Simulation summary

Sc2Ru3Ir in R-3m, with the lattice vectors of Sc2Fe3Ir
functional: DFT-r2SCAN
density of states N(E) averaged over approximately EF ± 0.2 eV: 0.743 states/eV per atom

TiSiP2 in Pm
functional: BEEF-vdW
density of states N(E) averaged over approximately EF ± 0.2 eV: 0.066 states/eV per atom

AuAg2 in C2/m
functional: r2SCAN+D3(BJ)-ATM
density of states N(E) averaged over approximately EF ± 0.2 eV: 0.244 states/eV per atom

Nb2IrCo3 in R-3m
functional: HISS
density of states N(E) averaged over approximately EF ± 0.2 eV: 0.605 states/eV per atom